Calculated properties

CaY2Ga6 (No. 191) / DFT-r2SCAN / volume-specific absorption cross-section σ_abs/V of a small sphere in H₂O (400–700 nm) 16 μm²/μm³ / volume-specific absorption cross-section σ_abs/V of a small sphere in H₂O (700–1350 nm) 7.2 μm²/μm³
Sr2Pd3CuSi4 (No. 115) / DFT-r2SCAN / imaginary dielectric function ε_2 (interband only) at 3 eV 4.7 / imaginary dielectric function ε_2 (interband only) at 5 eV 6.2
SmRu2B2 (No. 70) / DFT-r2SCAN (remark: metallic, and in good metals electrons carry most of the heat) / electronic contribution to the thermal conductivity at 300 K (Wiedemann–Franz law) 14 W/m·K / B/G 3.13 / longitudinal sound velocity 5.61 km s⁻¹ / transverse wave speed c_T 2.65 km s⁻¹ / mean sound velocity v_m 2.99 km s⁻¹ / Debye temp. 364 K / glass limit of κ_lat 1.0 W/m·K
half-Heusler TiPtGe (No. 216) / DFT-r2SCAN / conduction-band density-of-states effective mass 1.4 m₀ / N_c at 300 K 4.3e+19 cm⁻³ / energy separation to the next conduction band 0.14 eV / m_h* 1.1 m₀ / m_h* (DOS) 3.9 m₀ / effective DOS N_v (T = 300 K) 2e+20 cm⁻³
La6Sn2Te3Se (No. 12) / r2SCAN+rVV10 / V/N 33.6 A^3/atom
YPd2Cu2Ag (No. 44) / DFT-r2SCAN / density of states at the Fermi energy 0.26 per eV per atom
Al5O8 (No. 186) / DFT-r2SCAN / average Bader volume of Al 3.2 Å^3 / average Bader volume of O 12.8 Å^3
NaLi(NO3)2 (No. 15) / r2SCAN shifted to the HSE06 gap / zero-frequency electronic refractive index 1.60 / clamped-ion dielectric permittivity ε(∞) 2.56 / refractive index at a wavelength of 589 nm 1.62 / birefringence in the long-wavelength limit 0.342 / Δn at 589 nm 0.366 / V_d 38